First-principles data

At the TASK level, C_O defect near the interface between amorphous HfO2 and the amorphous InGaZn4O7 beneath it (within non-crystalline HfO2, 0.2 Å from interface no. 1) (remark: one site in one model; one charge is only metastable; includes a wider rearrangement of the stack; an unsure charge correction; its depth differs with its charge; the same calculation in HSE06 missed its lab check) shows an Et − Ev (+6/+5), a-InGaZn4O7 of 2.42 eV.